Simulation summary

## dititanium nitride in #136, migration of the bromine interstitial, top of the minimum-energy path for diffusion along [001], 6 Ti and 6 N in the coordination shell of Br
r2SCAN results
lower Br vibrational frequency ħω normal to the jump path in a rigid host lattice: 31 meV
higher Br vibrational frequency ħω normal to the jump path in a rigid host lattice: 41 meV

## zirconium disilicide in #63, vacancy-mediated indium diffusion, Si-site substitution with a V_Si partner, c < a < b setting
PBEsol on r2SCAN geometries results
remark: not checked against measurements
E_b(solute–vacancy), with E_b > 0 for attraction: -0.08 eV

## the reaction SiHCl3* → SiHCl2* + Cl* on Ru/Si-terminated CsCl-type RuSi(110) precovered with 7.2 Cl per nm², 0.97 nm² cell
r2SCAN+rVV10//rev-vdW-DF2 results
remark: the same calculation in rev-vdW-DF2 missed its lab check on clean surfaces' barriers; the surface itself rearranges; the layer rearranges into a higher form than its reference, and a lower one may exist; DFT didn't follow the whole path
E_a from the adsorbed reactant: 1.70 eV
apparent activation barrier, referenced to the gas-phase reactant: 1.29 eV

## a free-standing (-111) film of 6 cation layers cut from monoclinic (P21/c) Hf0.5Zr0.5O2, Hf and Zr in alternate planes, with 2 H2O taken up on each face per 44 Å² cell
r2SCAN+rVV10 results
remark: not checked against measurements; sensitive to the arrangement of H
interlayer spacing between cation layers 1 and 2 (numbered from the surface with the higher vacuum level): 3.153 Å
interlayer spacing between cation layers 2 and 3 (numbered from the surface with the higher vacuum level): 3.158 Å
interlayer spacing between cation layers 3 and 4 (numbered from the surface with the higher vacuum level): 3.156 Å
interlayer spacing between cation layers 4 and 5 (numbered from the surface with the higher vacuum level): 3.157 Å
interlayer spacing between cation layers 5 and 6 (numbered from the surface with the higher vacuum level): 3.152 Å

## beta-Ga2O3 in C2/m, Na on Ga's site, on the Ga site with 6 O neighbours at a mean 2.00 Å, net spin 2 μB at charge +2 and 1 μB at charge +1
HSE06 results
remark: such values missed their lab check
PL band width W(0 K) for electron capture by the +2 state: 0.50 eV

## fluorinated α-phase Al2O3(0001) with 10.2 F per square nanometre, reaction Al(SCH3)* + F* + CH3SH(g) → Al(SCH3)2* + HF(g) at a top Al atom (originally bonded to 3 F and 3 O), restructured surface, 1.37 nm² supercell
HSE06-D3(BJ)//r2SCAN+rVV10 results
remark: not checked against measurements; the surface has many rebuilt forms, and lower ones may exist
reaction energy of the ligand's uptake: 0.31 eV

## SiCl4(ads) on CoSi(100) (Co/Si-terminated, precovered with Cp at 1.9 × 10¹⁴ cm⁻²), supercell area of 1.56 nm²
r2SCAN+rVV10//rev-vdW-DF2 results
remark: the same calculation in rev-vdW-DF2 missed its lab check on clean surfaces; the slab's lower magnetic state isn't used; the clean surface's cell may differ in width
ΔE_ads relative to the clean surface (positive = weaker adsorption): -0.04 eV

## gaseous SnCl3(OEt), name: trichloro(ethoxo)tin
G0W0@ωB97X-D3(BJ)//ωB97X-D3(BJ) results
remark: not checked against measurements
ionization energy of occupied level 14, counted from the highest, degenerate levels grouped: 24.5 eV
ionization energy of occupied level 15, counted from the highest, degenerate levels grouped: 25.2 eV
ionization energy of occupied level 16, counted from the highest, degenerate levels grouped: 25.9 eV
ionization energy of occupied level 17, counted from the highest, degenerate levels grouped: 30.9 eV